| compound | symmetry | system | method | remark | result | measured |
|---|---|---|---|---|---|---|
| tritin tetraoxide | P2_1/c | point defect Co(Sn) (6-fold site), substituted fraction x = 1/12 | PBEsol+DMFT | - | largest long-lived d-shell local moment in the paramagnetic state 2.662 μ_B; largest unscreened (instantaneous) d-shell local moment 2.735 μ_B | - |
| cobalt aluminum boride (Co4AlB) | I422 | - | MS2 | - | electronic DOS in a window of about ±0.4 eV centered on the Fermi energy 0.661 states/eV per atom; spin polarization ratio near the Fermi energy -58.53 %; maximum local spin moment 1.485 μ_B | - |
| sodium calcium aluminum phosphide (Na3Ca3AlP4) | P6_3mc | point defect Se(P) (4-fold site), substituted fraction x = 1/16 | DFT-LDA | doubtful: it includes the strain energy of another functional's geometry | ΔE_sub -0.46 eV | - |
| Cd2Al8As7PS2 | Pm | - | DFT (PBEsol) | - | formation energy -0.50 eV per atom | - |
| erbium nickel silicide (ErNi3Si2) | P6/mmm | - | HSE06 hybrid DFT | doubtful: the run may have ended in a false, metastable or unconverged electronic or spin state | spin polarization ratio near the Fermi energy -43.78 %; maximum local spin moment 2.510 μ_B | - |
| Hf6Si2P | P-62m | - | PET-OMat-S (machine-learned potential) | - | formation energy -0.76 eV per atom | - |
| ScZrPd6 intermetallic | P4/mmm | point defect Ti(Zr), substituted fraction x = 1/4 | HSE06 hybrid DFT | doubtful: it includes the strain energy of another functional's geometry | ΔE_sub 1.07 eV | - |
| lanthanum rhodium silicide (LaRhSi2) | P2_1/m | point defect V(La)^{×}, 32-atom simulation cell, with respect to the elemental phases | r2SCAN+rVV10 | doubtful: it includes the strain energy of another functional's geometry | energy of formation 4.18 eV | - |
| palladium lead fluoride (PdPbF6) | R-3m | (11-20) surface, 3.7-Å-thick slab | DFT (PBEsol) | - | electron affinity χ 6.55 eV | - |
| In5P2Sb3 | Cm | Pb substituting for In (site 3 of 5), 1 in 15 | optPBE-vdW | doubtful: the moment doesn't fit the electron count, so bands are partly filled on this k-mesh | computed E_gap (HOMO-LUMO) 0.000 eV | - |
| Ag2TeI4 | I4/m | (101) surface, 11.0 Å film | SCAN+rVV10 | doubtful: it includes the strain energy of another functional's geometry | surface energy 0.15 J/m^2 | - |
| Au8Cu6InGa intermetallic | Cmmm | - | r2SCAN meta-GGA | - | electronic DOS in a window of about ±0.4 eV centered on the Fermi energy 0.289 states/eV per atom | - |
| Al5As2Sb3 | R3m | - | GW (G0W0 from r2SCAN) | - | computed largest Eg near the Fermi energy 1.383 eV; computed E_gap (HOMO-LUMO) 1.383 eV | - |
| In8P4As3Sb | Cm | Sn substituting for In (site 7 of 8), 1 in 16 | r2SCAN meta-GGA | - | ΔE_sub 1.18 eV | - |
| RbTaSBr4 | C2 | point defect O(i)^{×}, 28-atom host supercell | rVV10 | doubtful: a label or description may not fit the structure that was computed | computed largest Eg near the Fermi energy 1.303 eV | - |
| FeZn2 | I41/amd | - | HSEsol | - | computed band-gap energy 0.00 eV | - |
| ScIrGa2 | P21/m | - | r2SCAN meta-GGA | - | electronic DOS in a window of about ±0.4 eV centered on the Fermi energy 0.523 states/eV per atom | - |
| Ga4P2AsSb | P222_1 | point defect Ge(P) (site 1 of 2), substituted fraction x = 1/8 | MS0 | doubtful | computed largest Eg near the Fermi energy 0.471 eV | - |
| lithium trivanadate | P2_1/m | point defect Vac(O)^{×} (site 5 of 8), 48-atom host supercell | HSE06 hybrid DFT | doubtful: the moment doesn't fit the electron count, so bands are partly filled on this k-mesh | computed largest Eg near the Fermi energy 1.862 eV; computed E_gap (HOMO-LUMO) 0.000 eV; M_tot per cell 1 μ_B; maximum local spin moment 0.552 μ_B | - |
| CoNiIr2 intermetallic | P4/mmm | - | DFT (PBEsol) | - | electronic DOS in a window of about ±0.4 eV centered on the Fermi energy 1.468 states/eV per atom; spin polarization ratio near the Fermi energy -14.78 %; maximum local spin moment 1.103 μ_B | - |
| AuAg5 | P-62m | (10-10) surface, 17.1 Å film | DFT (PBEsol) | doubtful | electronic DOS in a window of about ±0.2 eV centered on the Fermi energy 0.263 states/eV per atom | - |
| uranium diantimonide | P4/nmm | point defect Sn(Sb) (8-fold site), substituted fraction x = 1/16 | DFT (PBEsol) | - | length of lattice vector a 4.254 Å; unit cell dimension c 8.499 Å; mean dopant–neighbour distance over the 8 closest atoms 3.122 Å; volumetric strain based on volume per atom -0.132 % | - |
| GeO2 | C2/m | (100) surface, 13.7 Å film | r2SCAN meta-GGA | - | computed band-gap energy 3.09 eV | bulk GeO2 (rutile, P42/mnm): band gap 4.6 eV |
| NbMnRh6 intermetallic | P4/mmm | point defect Rh(Mn)^{×}, 32-atom simulation cell, with respect to the elemental phases | r2SCAN meta-GGA | - | energy of formation 1.13 eV | - |